First-principles data

Within r2SCAN, NaBa4B3N6 (space group Im-3m) is found to have a formation energy of -1.18 eV/atom.
Nb4 Os4 Tc1 Y1 (space group P4/mmm) was studied in PBEsol, where its formation energy equals -0.20 eV/atom.